Calculated properties

tungsten diselenide, selenium recoil atom, 2H polytype (3 W neighbours), 150-atom box at 0 K on the r2SCAN+rVV10 lattice, knock-on aimed ~3° off one bond, into its partner, 3° from head-on at a bonded neighbour, 46° from the c axis, clearing the W atom 2.5 Å ahead by 0.1 Å / r²SCAN molecular dynamics (remark: not checked against measurements; from the kinematics of one head-on collision with a free atom) / threshold H ion energy for any lasting displacement damage 687 eV / threshold He ion energy for any lasting displacement damage 186 eV / threshold B ion energy for any lasting displacement damage 80.7 eV / threshold F ion energy for any lasting displacement damage 54.7 eV / threshold Ar ion energy for any lasting displacement damage 38.3 eV / threshold As ion energy for any lasting displacement damage 34.2 eV
tungsten disulphide, tungsten recoil atom, 2H polytype (6 S neighbours), 150-atom box at 0 K on the r2SCAN+rVV10 lattice, knock-on velocity parallel to [0.69 0.31 -1 -0.51], 31° from head-on at a bonded neighbour, clearing the S atom 2.1 Å ahead by 1.2 Å / r²SCAN molecular dynamics (remark: not checked against measurements; from the kinematics of one head-on collision with a free atom) / threshold H ion energy for any lasting displacement damage 756 eV / threshold He ion energy for any lasting displacement damage 197 eV / threshold B ion energy for any lasting displacement damage 78.2 eV / threshold F ion energy for any lasting displacement damage 48.3 eV / threshold Ar ion energy for any lasting displacement damage 28.0 eV / threshold As ion energy for any lasting displacement damage 19.9 eV